Computed values

Q: What does GGA-PBEsol give for Al2InB3N6 [P31m, no. 157]?
A: The static permittivity is 13.

Q: What does GGA-PBEsol give for Li4Cd2SnGeS8 [Pm, no. 6]?
A: The static permittivity is 8.

Q: What does GGA-PBEsol give for Rb2SnBr2Cl4 [I4/mmm, no. 139]?
A: The static permittivity is 9.

Q: What does GGA-PBE give for Ca2ZnN2 [I4/mmm, no. 139] (remark: doubtful)?
A: The static permittivity is 16.

Q: What does GGA-PBEsol give for defect chalcopyrite cadmium aluminum selenide?
A: The static permittivity is 9.

Task: estimate the GGA-PBE result for Hf2ZrTiO8 [P-42m, no. 111].
Answer: static permittivity 32

Task: estimate the GGA-PBEsol result for PbGe2Si3C6 [P31m, no. 157].
Answer: static permittivity 12

Q: What does GGA-PBEsol give for Sc2InN3 [P2_1/m, no. 11] (remark: doubtful)?
A: The static permittivity is 44.

Q: What does GGA-PBEsol give for InGaO3 [R-3, no. 148]?
A: The static permittivity is 14.

Task: estimate the GGA-PBEsol result for YNbO4 (yttrium niobate) [P2/c, no. 13].
Answer: static permittivity 17

Q: What does PBEsol+D3(BJ)-ATM give for AlGa3N4 [P-43m, no. 215]?
A: The static permittivity is 10.

Q: What does GGA-PBE give for Mg3NP [Pnma, no. 62]?
A: The static permittivity is 28.